Calculated properties

SnC (tin carbide) in P63mc, neutral Sn vacancy (V(Sn)) (site 2 of 2), 32-atom supercell at +0.8% equibiaxial strain parallel to (0001), Sn-rich growth conditions by MACE-MPA-0 (machine-learned potential) → defect formation energy 4.27 eV
eta-Hf3N2 in R-3m, neutral interstitial C (C(i)), N-rich limit, 35-atom supercell by PBE → defect formation energy -1.32 eV
CsRb3H4 in Pm-3m, neutral Rb interstitial, 32-atom cell, from the pure elements by PBE+D3 (remark: doubtful: it includes the strain energy of another functional's geometry) → defect formation energy 2.28 eV
Ge2 Se1 Sn1 Te2 in P3m1, neutral Ge vacancy (V(Ge)) (3-fold site), supercell size: 24 atoms, reference: pure elements by PET-OMat-S (machine-learned potential) → defect formation energy 0.35 eV
Mo2 Se1 Te3 in P-6m2, neutral Mo vacancy (V(Mo)) (site 1 of 3), supercell size: 36 atoms, reference: pure elements by PET-OMat-S (machine-learned potential) (remark: doubtful: it includes the strain energy of another functional's geometry) → defect formation energy 2.80 eV
Cu2ZnSnSe4 (CZTSe) in I-42m, neutral Cu antisite on the Sn site (Cu(Sn)), supercell size: 32 atoms, reference: pure elements by MACE-MPA-0 (machine-learned potential) → defect formation energy 1.13 eV
W2SSe3 in P3m1, neutral S-on-Se antisite (site 2 of 3), 24-atom cell, from the pure elements by MACE-MPA-0 (machine-learned potential) (remark: doubtful: it includes the strain energy of another functional's geometry) → defect formation energy -0.43 eV
Ga1 In7 N8 in P3m1, neutral In vacancy (V(In)) (site 1 of 7), supercell size: 48 atoms, reference: pure elements by PET-OMat-S (machine-learned potential) → defect formation energy 5.80 eV
fcc iridium in Fm-3m, neutral vacancy (V(Ir)), supercell size: 27 atoms, reference: pure elements by PBEsol (remark: doubtful) → defect formation energy 2.37 eV [measured: Ir (Fm-3m): vacancy formation energy 1.97 eV]
Cd2 Se3 Sn1 in P-3m1, neutral Se antisite on the Sn site (Se(Sn)), supercell size: 24 atoms, reference: pure elements by PET-OMat-S (machine-learned potential) → defect formation energy 1.55 eV
cubic strontium hafnate in Pm-3m, neutral native O interstitial (O(i)), supercell size: 40 atoms, reference: pure elements by SevenNet-0 (machine-learned potential) → defect formation energy 1.83 eV
BN (boron nitride) in Fmm2, neutral B vacancy (V(B)), N-rich limit, 24-atom supercell by MACE-MPA-0 (machine-learned potential) (remark: doubtful: it includes the strain energy of another functional's geometry) → defect formation energy 4.40 eV